First-principles data

## Ba₄Sc₃O₁₀(001) surface [I4/mmm], outermost layer O, subsurface Ba
r²SCAN results
moment within spheres of topmost atoms (O): 0.48 μB

## ZnFe₂(AsO₄)₂(OH)₂(001) surface [P2₁/c], outermost layer O, subsurface half a layer of Fe₂O₂ and AsO
r2SCAN+U results
moment within spheres of topmost atoms (Fe): 3.79 μB

## In2Cr3F8 [P-1], (01-1) surface, ending in In (out of InF) over F, F, Cr, InF, F, Cr, F, F (out of InF) and Cr
r2SCAN+U+rVV10 results
moment within spheres of topmost atoms (Cr): 2.98 μB

## AgMgNiF₆(010) surface [C2/c], outermost layer Mg, subsurface 2 F and NiF₂
r2SCAN+U results
moment within spheres of topmost atoms (Ni): 1.72 μB
moment within spheres of topmost atoms (Ag): 0.54 μB

## Mg₄W₂O₉(001) surface [C2/c], outermost layer Mg, subsurface 3 O
r2SCAN+U results
moment within spheres of topmost atoms (W): 0.38 μB

## SrIrO₄(111) surface [C2/c], outermost layer O, subsurface O and O
r²SCAN results
moment within spheres of topmost atoms (O): 0.23 μB
moment within spheres of topmost atoms (Ir): 0.28 μB

## NbCoB₂(101) surface [Pnma], outermost layer 2 Co, subsurface 2 B
r²SCAN results
moment within spheres of topmost atoms (Co): 1.52 μB

## Fe(TeO₃)F(001) surface [P2₁/c], outermost layer F, subsurface FeO
r2SCAN+U results
moment within spheres of topmost atoms (Fe): 3.73 μB